Simulation summary

Compound; Symmetry; Case; Functional; Remark; Result
ZrTi3S8; P1; -; r2SCAN; -; electron effective mass 0.73 m₀
HfMnN2; P3m1; -; PBEsol; -; ΔHf -1.02 eV atom⁻¹
Cu4IrNb; F-43m; -; LDA; -; cell volume per atom 12.2 Å³/atom
YNiSiN; P4/nmm; on the lattice of LaNiSiN; PBEsol; -; room-temperature resistivity 38.4 μΩ·cm
HgSeTe2Zn2; Imm2; -0.5% uniaxial strain along [010]; Stillinger-Weber (force field); -; "strain-induced change in total energy 0.121 meV atom⁻¹; σ (uniaxial, tension positive) -0.274 GPa"
ScSeTe; Cm; -; PBEsol; without LO-TO splitting; highest-frequency Γ mode without LO–TO splitting 245 1/cm
CdMgO3Zn; Cm; -; r2SCAN+D3(BJ); -; cell volume per atom 13.0 Å³/atom
Mg2Pb3Se3Te3Zn; P31m; -; PET-MAD-S 1.6 (machine-learned potential); -; "Hill-averaged shear modulus GH 16.15 GPa; Hill Young's modulus EH 41.73 GPa; ν_VRH 0.292; polycrystalline longitudinal sound velocity 3.023 km s⁻¹; transverse sound velocity vt of the polycrystalline aggregate 1.639 km s⁻¹; Debye temperature ΘD from the average sound velocity 173.0 K"
AlB2InP4; Pmm2; -; r2SCAN; -; ΔHf -0.17 eV atom⁻¹
AlInSb4Ti2; R3m; -; r2SCAN; -; net magnetic moment μ 0.27 μB/atom
Li3S3SeV; R3m; -; DSH; -; calculated minimum direct energy gap 5.029 eV
Si4TaTi3; Pm; -; r2SCAN; -; density of states N(E) averaged over approximately EF ± 0.2 eV 0.469 states/eV per atom